{"compound": "AuMg₇", "space_group": "Fm3̄m", "system": "neutral N interstitial, periodic cell with 64 atoms", "method": "OFR2", "remark": "doubtful: the cell's symmetry or starting geometry may have kept it from a lower structure", "density of states within about 0.4 eV of the Fermi energy [states/eV per atom]": 0.415}
{"compound": "Sc3Cu4Ge4", "space_group": "Immm", "system": "Li substituting for Cu, 25% Li", "method": "DFT-HSE06", "density of states within about 0.4 eV of the Fermi energy [states/eV per atom]": 0.187}
{"compound": "Au₄In₃Sb₄Sn", "space_group": "Cm", "method": "DFT-HSE06", "density of states within about 0.4 eV of the Fermi energy [states/eV per atom]": 0.328}
{"compound": "AlSbSe₄", "space_group": "C2/m", "system": "neutral native Al interstitial, periodic cell with 36 atoms", "method": "TASK", "density of states within about 0.4 eV of the Fermi energy [states/eV per atom]": 0.155}
{"compound": "Mo₆NbV", "space_group": "Amm2", "method": "DFT-PBEsol", "density of states within about 0.4 eV of the Fermi energy [states/eV per atom]": 0.535}
{"compound": "A15 AlMo₃", "system": "Ga substitutional on Mo, 1 out of 24", "method": "DFT-HSE06", "density of states within about 0.4 eV of the Fermi energy [states/eV per atom]": 0.380}
{"compound": "CoNiSi", "space_group": "Pnma", "system": "Mg substitutional on Si, 1 out of 8", "method": "DFT-r2SCAN", "remark": "doubtful: the average over energy may be far from the value at the Fermi level itself, and can even change the other way", "density of states within about 0.4 eV of the Fermi energy [states/eV per atom]": 0.447}
{"compound": "Rh5PdSe8", "space_group": "I-4m2", "system": "neutral Se-on-Rh antisite (4-fold site), 28-atom cell", "method": "DFT-r2SCAN", "density of states within about 0.4 eV of the Fermi energy [states/eV per atom]": 0.520}